When a thin film exposing the (010) face of Al₂Si₂O₇ (about 12 Å thick, orientation given in the ordered crystal's axes, with indium in place of the outermost aluminum) is calculated with r2SCAN, the computed E_g is 3.30 eV. When bismuth selenide chloride (space group #62) is calculated with GW (G₀W₀@PBE), the computed E_g is 2.42 eV. We ran PBEsol+DMFT on a (100) film of MoFePtNi (about 7 Å thick, with Cr for the outermost Fe) and found that its largest local d moment surviving at long times in the paramagnet is 4.165 Bohr magnetons and its maximum instantaneous local moment of a d shell is 4.287 Bohr magnetons. When LiBaInCl6 (space group P312) is calculated with WC, the computed largest gap near E_F is 3.651 eV and the computed energy separation between the highest filled and lowest empty states is 3.651 eV. We ran HSE06 on a neutral N-on-P antisite (next to 4 Al) in Ga3Al2N2P3 (space group I-4m2) (50-atom cell) and found that its average nearest-neighbor outward relaxation at the defect site is -0.315 Å and its maximum host-atom displacement Δr_max is 0.317 Å. We ran PBEsol on CaCu₂Al (space group #160) and found that its lowest zone-centre optic mode frequency (negative when imaginary) is 56.89 cm^-1. When the (110) facet of NiBi₂ (space group #205) (film thickness 6.9 Å) is calculated with LDA, the workfunction is 4.38 eV. We ran r2SCAN+rVV10 on Ag2CdSiS2Se2 (space group Fmm2) and found that its average electron effective mass is 0.16 m₀. We ran SOGGA on Sb substituting for Co in Sr2CoGe2O7 (space group P-421m) (1 in 4) and found that its net spin magnetic moment per cell is 8.074 Bohr magnetons and its largest on-site spin moment is 2.416 Bohr magnetons. When Bi substituting for Ti in TiMoSi3C5 (space group P3m1) (1 in 4) is calculated with HSE06, the density of electronic states g(E) within roughly 0.4 eV on either side of the Fermi level is 0.168 states/eV per atom. We ran HSE06 on a neutral Cd-on-Zn antisite (next to 1 S and 3 Se) in Cd2ZnSSe2 (space group P3m1) (36-atom cell) and found that its computed largest gap near E_F is 1.625 eV and its computed energy separation between the highest filled and lowest empty states is 1.625 eV. When Co₄PtAl₅ (space group #123) is calculated with PET-OMat-S (machine-learned potential), the Hill shear modulus is 90.52 GPa, the polycrystalline Young's modulus (Hill) is 232.1 GPa, the elastic constant C11 is 294.9 GPa, the elastic constant C12 is 91.40 GPa, the elastic constant C13 is 148.1 GPa and the elastic constant C33 is 230.2 GPa.